Computed values

r2SCAN+rVV10 run on parallel bilayer of PtSe2 on GaSe with its upper layer shifted 7/12 of the cell's long diagonal from AbbA AbC stacking, sites lettered from the bottom, anions in capitals, strained to a common lattice, AbbA BcA is at 1/3 (remark: not checked against measurements) finished: energy relative to AbbA BcA stacking = 7.43 meV per unit cell, interlayer spacing between the facing atomic planes = 3.246 Å, electrostatic potential step (vacuum above minus below) = -116.8 mV
r2SCAN+rVV10 run on parallel heterobilayer of SnS2 on GaS with AbbA CaB stacking, stacking listed bottom to top, anions in uppercase, layers strained to a common in-plane lattice constant (remark: not checked against measurements) finished: energy relative to AbbA BcA stacking = 3.40 meV per unit cell, interlayer spacing between the facing atomic planes = 3.148 Å, electrostatic potential step (vacuum above minus below) = 2.6 mV, interlayer shear mode of rigid layers = 16.3 cm-1, interlayer breathing mode of rigid layers = 30.1 cm-1, electron transfer from the lower layer to the upper = 0.09 ×10¹² cm⁻²
optB86b-vdW run on parallel heterobilayer of SnS2 on GaSe with AbbA CaB stacking, stacking listed bottom to top, anions in uppercase, layers strained to a common in-plane lattice constant (remark: not checked against measurements; sensitive to the choice of valence shells) finished: energy relative to AbbA BcA stacking = 7.05 meV per unit cell, interlayer spacing between the facing atomic planes = 3.093 Å
DFT-LDA run on parallel bilayer of CdI2-type CaCl2 on InSe in AbbA AbC stacking, stacking listed bottom to top, anions in uppercase, layers strained to a common in-plane lattice constant (remark: not checked against measurements) finished: energy relative to AbbA BcA stacking = 54.90 meV per unit cell, interlayer spacing between the facing atomic planes = 3.657 Å, electrostatic potential step (vacuum above minus below) = 71.1 mV
r2SCAN+rVV10 run on parallel bilayer of SnSe2 on GaSe with its upper layer shifted 7/12 of the cell's long diagonal from AbbA AbC stacking, sites lettered from the bottom, anions in capitals, strained to a common lattice, AbbA BcA is at 1/3 (remark: not checked against measurements) finished: energy relative to AbbA BcA stacking = 12.73 meV per unit cell, interlayer spacing between the facing atomic planes = 3.315 Å, electrostatic potential step (vacuum above minus below) = -18.8 mV
rev-vdW-DF2 run on a parallel bilayer of PtS2 on GaS midway between AbbA BcA and AbbA CaB stacking, sites lettered from the bottom, anions in capitals, strained to a common lattice (remark: not checked against measurements; sensitive to the choice of valence shells) finished: energy relative to AbbA BcA stacking = 19.34 meV per unit cell, interlayer spacing between the facing atomic planes = 3.110 Å
HSE06-D3(BJ) on r2SCAN+rVV10 geometries run on parallel bilayer of HfSe2 on GaSe midway between AbbA BcA and AbbA CaB stacking, stacking listed bottom to top, anions in uppercase, layers strained to a common in-plane lattice constant (remark: not checked against measurements; sensitive to the layer spacing, which this method didn't relax) finished: energy relative to AbbA BcA stacking = 29.22 meV per unit cell
r2SCAN+rVV10 run on parallel bilayer of CdI2-type PbCl2 on InSe in AbbA AbC stacking, stacking listed bottom to top, anions in uppercase, layers strained to a common in-plane lattice constant (remark: not checked against measurements) finished: energy relative to AbbA BcA stacking = 73.12 meV per unit cell, interlayer spacing between the facing atomic planes = 3.770 Å, electrostatic potential step (vacuum above minus below) = 21.4 mV